At the r2SCAN+rVV10 level, Br6GaLi2Sc in R3 shows an effective hole mass parallel to the ab plane of 2.5 m₀ and a hole effective mass along the c axis of 7.0 m₀.